SG4 gives a 2D sheet of SnTeS4 (space group C2/m, monoclinic) (3-layer) a reciprocal of the direction-averaged inverse hole effective mass of 0.493 m_0.
PBEsol+D3 predicts that AgInSe2O8 (space group C2/m, monoclinic) (remark: doubtful) has a reciprocal of the direction-averaged inverse hole effective mass of 2.733 m_0.
DFT-r2SCAN gives B4Si4Ge4AsP3 (space group P-4, tetragonal) a reciprocal of the direction-averaged inverse hole effective mass of 0.238 m_0 and a formation energy referenced to the P-4 phases of BSiGeAs and BSiGeP of 6.555 meV per atom.
MGGAC predicts that CsRbTe3 (space group Cmc21, orthorhombic) (remark: doubtful) has a reciprocal of the direction-averaged inverse hole effective mass of 1.631 m_0.